the reaction CH2CO* → CH2* + CO* on Ru(10-15)
functional: rev-vdW-DF2
remark: the saddle is mainly another motion than the bond's breaking
transition-state C–C bond length for the bond being broken: 1.49 Å
ν‡ (magnitude of the imaginary frequency, fixed slab): 101 cm⁻¹
net Bader charge of the adsorbate at the transition state: -0.42 e
ZPE correction to E$_{a}$,fwd: -0.04 eV